r2SCAN run on ZnCaSbF (P4/nmm) finished: ρ = 5.14 g/cc, energy above the convex hull of competing phases = 45 meV/atom, cohesive energy E_c = 3.63 eV atom⁻¹
r2SCAN run on YAlB2O6 (R-3) finished: E_form = -3.16 eV atom⁻¹
r2SCAN run on Ru3Co3Y2B4 (P2/m) finished: E_form = -0.46 eV atom⁻¹
r²SCAN+U run on NiTlCs2O4 (C2/m) finished: highest magnetic moment on any atom = 1.84 Bohr magnetons, saturation magnetization = 0.00 T, energy by which FM order is favored over the best competing order = -28 meV per magnetic atom
r2SCAN run on NaBeBO3 (P-1) finished: ρ = 2.58 g/cc, energy above the convex hull of competing phases = 31 meV/atom, cohesive energy E_c = 5.86 eV atom⁻¹
r2SCAN run on VIrO4 (Cc) finished: ρ = 8.19 g/cc, energy above the convex hull of competing phases = 30 meV/atom, cohesive energy E_c = 5.63 eV atom⁻¹
r²SCAN+D4 run on SiPH6I (Cm) finished: energy above the convex hull of competing phases = 16 meV/atom
RPBE run on Ti2ZrSi6 (Cmcm), compare: mixture finished: V_0 (RPBE) = 15.49 Å³ per atom, energy of formation E_f at the RPBE level = -0.546 eV atom⁻¹